{"compound": "regular As-As bond with 2 added H atoms near the Al2O3/As-terminated In0.5Ga0.5As(001) interface", "system": "1.2 Å into the In0.5Ga0.5As from interface 2, the lower As-terminated (001) face of In0.5Ga0.5As against Al2O3", "method": "r2SCAN meta-GGA", "remark": "one site in one model; one charge is only metastable; the same calculation in HSE06 missed its lab check", "thermodynamic charge-state transition energy (+1/0) from the valence band top of In0.5Ga0.5As [eV]": -0.69}
{"compound": "In vacancy near the pseudomorphic In0.5Ga0.5As/InP(001) interface", "system": "3.7 Å into the InP from interface 1, at a site bonded to 4 P", "method": "HISS", "remark": "one site in one model; one charge is only metastable; the defect moves or rebonds away from this site; the same calculation in HSE06 missed its lab check", "thermodynamic charge-state transition energy (+1/0) from the valence band top of In0.5Ga0.5As [eV]": 0.91}